Formula; Symmetry; Method; Result
W3RhB3; Cmcm; r²SCAN; "elastic tensor component C11 546 GPa; elastic tensor component C12 264 GPa; elastic tensor component C13 253 GPa; elastic tensor component C22 526 GPa; elastic tensor component C23 235 GPa; elastic tensor component C33 527 GPa"
V2Mo3Ru; I41/amd; r²SCAN; "imaginary part of the dielectric constant due to interband transitions at 3 eV 28; imaginary part of the dielectric constant due to interband transitions at 5 eV 14"
ZrRu5Ga4; P4/mmm; r²SCAN; "main component Vzz of the EFG tensor at Zr 0.69 ×10²¹ V/m²; (Vxx − Vyy)/Vzz at the Zr site 0.00; magnitude of e²qQ/h at the Zr site 2.92 MHz; Zr NQR frequency ν_NQR (highest line) 0.875 MHz"
Sc2NiAu; P4/mmm; r²SCAN; "imaginary part of the dielectric constant due to interband transitions at 3 eV 8.4; imaginary part of the dielectric constant due to interband transitions at 5 eV 10"
K2SnAs2O6; P-3m1; r²SCAN; "dNN(As–O) 1.78 angstrom; dNN(Sn–O) 2.10 angstrom; dNN(K–O) 2.91 angstrom"
Tl2CdMnBr6; R-3; r²SCAN+U+rVV10; "E_above_hull 51 meV/atom; crystal density 5.85 g/cm3; formation energy per atom including spin-orbit coupling -1.006 eV/atom"
LaMn4P12; Im-3; r²SCAN; "imaginary part of the dielectric constant due to interband transitions at 3 eV 20; imaginary part of the dielectric constant due to interband transitions at 5 eV 16"
Ni2PtAu; Pmmm; r²SCAN; "imaginary part of the dielectric constant due to interband transitions at 3 eV 12; imaginary part of the dielectric constant due to interband transitions at 5 eV 5.4"
Ce2PuS6; Immm; r²SCAN; "average Bader charge of Ce 1.99 e; average Bader charge of Pu 2.00 e; average Bader charge of S -1.00 e"
Hf4Ni7Ge6; Im-3m; r²SCAN; "number of 4p electrons per germanium atom in filled states 3.1; centre of gravity of the occupied Ge 4p states with respect to the Fermi energy -4.11 eV"
Nd2Zn5Sn; Cmcm; r²SCAN; "bare Drude plasma energy 2.98 eV; smallest eigenvalue of the unscreened plasma frequency tensor 1.97 eV; ħω of the lowest plasmon 13.25 eV; quasi-static Q_LSPR (−ε1/ε2) at 633 nm 0.08; solar absorptance of an opaque sample 44 %; fraction of daylight transmitted by a 10-nm-thick film 26 %"
BaTe3; Pmma; r²SCAN+rVV10; "main component Vzz of the EFG tensor at Ba -2.85 ×10²¹ V/m²; (Vxx − Vyy)/Vzz at the Ba site 0.03; magnitude of e²qQ/h at the Ba site 16.3 MHz; Ba NQR frequency ν_NQR (highest line) 8.14 MHz"
CaIrZnIn; Cmc21; r²SCAN; "hyperbolic window width 0.00 eV; average interband contribution to Im(ε) in the 800–2500 nm range 38"
Li5Hf2F13; C2/m; r²SCAN + spin-orbit coupling; "VB spin splitting 0.00 meV; valence-band spin-splitting constant 0.00 eV Å; CB spin splitting 0.00 meV; conduction-band spin-splitting coefficient α 0.00 eV Å"
Hg3ZrSe2Cl6; P-3m1; r²SCAN+rVV10; "main component Vzz of the EFG tensor at Cl 6.55 ×10²¹ V/m²; (Vxx − Vyy)/Vzz at the Cl site 0.37; magnitude of e²qQ/h at the Cl site 12.9 MHz; Cl NQR frequency ν_NQR (highest line) 6.62 MHz"
LaMg6In6; Immm; r²SCAN; "optical reflectivity R at 450 nm 74 %; optical reflectivity R at 550 nm 72 %; optical reflectivity R at 633 nm 72 %; optical reflectivity R at 650 nm 72 %"